monoclinic HfSiGe<sub>2</sub>O<sub>8</sub> (C2/m); r2SCAN meta-GGA; energy of formation -2.48 eV/atom
cubic RbSrIrH<sub>6</sub> (F-43m); DFT (PBEsol); bulk modulus 35 GPa
InAlBSb3 (Pmn21); B1WC; calculated band gap 0.96 eV
BaMg2S3 (Immm); DD-RSH-CAM; calculated band gap 3.58 eV
TiCuSiP (P4/nmm), on the lattice of ZrCuSiP; HISS+SOC; calculated band gap 0.00 eV
cubic Cs<sub>2</sub>RbIrO<sub>6</sub> (Fm-3m); MACE-MPA-0+D3(BJ) (machine-learned potential); volume 19.8 Å³/atom
hexagonal Ta<sub>4</sub>Rh<sub>3</sub> (P6/mmm); PET-OMat-S (machine-learned potential); energy of formation -0.37 eV/atom
tetragonal Mg<sub>2</sub>AgInSe<sub>4</sub> (I-42m), +1.5% equibiaxial strain in (100); HSE06 hybrid DFT (remark: without LO-TO splitting); top optical phonon 276 cm-1
tetragonal CsNa<sub>2</sub>BN<sub>2</sub> (I4/mmm); rev-vdW-DF2; lowest optical phonon at the zone centre (negative if imaginary) 93.31 cm⁻¹
rhombohedral Zr<sub>2</sub>CO (R3m); PET-OMAD-S (machine-learned potential); elastic constant C44 67.76 GPa; Poisson's ratio (Hill average) 0.280; longitudinal speed of sound in a polycrystal 6.732 km/s; transverse speed of sound in a polycrystal 3.723 km/s; elastic Debye temperature 532.6 K
Ta3Cr5 (P4/mmm); WC; calculated band gap 0.00 eV
orthorhombic GeTe (germanium telluride) (Cmc2<sub>1</sub>); r²SCAN+rVV10 (remark: doubtful: two programs disagree under rev-vdW-DF2); lattice constant b 14.72 Å
orthorhombic Cs<sub>2</sub>Rb<sub>2</sub>AuIBr<sub>2</sub> (Cmmm); r2SCAN meta-GGA; volume 47.9 Å³/atom
rhombohedral AlB<sub>6</sub>N<sub>4</sub>P<sub>3</sub> (R3m), +1.5% equibiaxial strain in (0001); DFT (PBEsol); lowest optical phonon at the zone centre (negative if imaginary) 101.0 cm⁻¹
triclinic Ga<sub>3</sub>Al<sub>2</sub>Bi<sub>4</sub>Sb (P1); HSE06 hybrid DFT; density of states within about 0.4 eV of the Fermi level 0.034 states/eV per atom; energy of mixing from Ga3Al2Sb5 and Ga3Al2Bi5 in the C2 structure 4.150 meV/atom
orthorhombic BaLaAgS<sub>3</sub> (Cmcm), -3% axial strain in the [001] direction; vdW-DF-C09; energy relative to the unstrained cell 6.019 meV/atom; uniaxial stress, positive in tension -2.598 GPa
tetragonal SnGe<sub>2</sub>SiS<sub>8</sub> (P-4); LAK (remark: doubtful: it includes the strain energy of another functional's geometry); energy of formation -0.54 eV/atom
rhombohedral SiSbH (R3m); rev-vdW-DF2; bulk modulus 20 GPa
CsSrTlI6 (P312); r2SCAN meta-GGA (remark: doubtful); hole mass (harmonic mean over directions) 2.173 m_e
Cd2MnS3 (P63mc), +1% biaxial strain in the (11-20) plane; HSE06 hybrid DFT (remark: not the ground state); net moment 0.83 μB/atom
Ta2W2Ti (C2/m); DFT (PBEsol); density of states within about 0.2 eV of the Fermi level 1.036 states/eV per atom; shear modulus (Hill average) 78.78 GPa; Young's modulus (Hill average) 211.7 GPa; Poisson's ratio (Hill average) 0.344; longitudinal speed of sound in a polycrystal 4.590 km/s; transverse speed of sound in a polycrystal 2.241 km/s
tetragonal BePbZn<sub>2</sub>S<sub>4</sub> (I-42m); SCAN; calculated band gap 1.27 eV
rhombohedral TaNb<sub>3</sub>Mo<sub>3</sub>Al (R3); r2SCAN meta-GGA; volume 16.8 Å³/atom
trigonal Sc<sub>4</sub>Ga<sub>2</sub>CN (P-3m1); AM05; density of states within about 0.2 eV of the Fermi level 0.489 states/eV per atom